Computed values

Formula, Space group, Case, Functional, Remark, Result
β-carborundum, -, "substitutional zinc impurity at the silicon site (ZnSi), total spin moment of 1 μB in the -1 charge state and 0 μB in the -2 charge state", HISS + one-dimensional multiphonon theory with HSE06 coupling, "such values missed their lab check badly, and real capture can be far faster", "direct NMP electron capture cross section, 300 K, charge state -1 2.8e-19 cm²"
anatase TiO2, I41/amd, "Ni on Ti's site, net spin 0 μB at charge 0 and 1 μB at charge -1", r2SCAN + one-dimensional multiphonon theory with HSE06 coupling, "the same atoms are lower as another defect; the host also self-traps holes; other routes probably dominate; such values missed their lab check badly, and real capture can be far faster", "direct multiphonon-emission cross section for valence-band hole capture at 300 K, q = -1 1.3e-17 cm²"
elemental silicon (Si), -, "arsenic–tellurium defect pair (AsSi–TeSi), total spin moment of 1 μB in the +2 charge state and 0 μB in the +1 charge state", DD-r2SCAN + one-dimensional multiphonon theory with HSE06 coupling, "it has rearranged away from the named sites; the pair isn't bound at some charges; one vibration describes it poorly; such values missed their lab check badly, and real capture can be far faster", "direct multiphonon-emission cross section for valence-band hole capture at 300 K, q = +1 8.7e-18 cm²"
gallium mononitride (GaN), -, "sulfur–tin defect pair (SN–SnGa), total spin moment of 0 μB in the +2 charge state and 1 μB in the +1 charge state, with a metastable structure in the +2 charge state", HSE06 + one-dimensional multiphonon theory, "the pair isn't bound at some charges; from an extrapolated curve; near or past the s-wave limit, so it only shows fast capture; such values missed their lab check badly, and real capture can be far faster", "direct NMP electron capture cross section, 300 K, charge state +2 3.7e-13 cm²; direct NMP electron capture cross section, 150 K, charge state +2 1.8e-13 cm²; direct NMP electron capture cross section, 450 K, charge state +2 4.5e-13 cm²; direct multiphonon rate coefficient for electron capture at T = 300 K into the defect with initial charge q = +2 9.6e-06 cm³/s; activation energy of the electron capture cross-section near 300 K, charge state +2 0.02 eV"
ordered Hf0.5Zr0.5O2, Pc, "substitutional silicon impurity at the hafnium site (SiHf), total spin moment of 0 μB in the 0 charge state and 1 μB in the -1 charge state, with a metastable structure in the 0 charge state", r2SCAN + one-dimensional multiphonon theory with HSE06 coupling, "from an extrapolated curve; such values missed their lab check badly, and real capture can be far faster", "direct NMP electron capture cross section, 300 K, charge state 0 8.3e-20 cm²"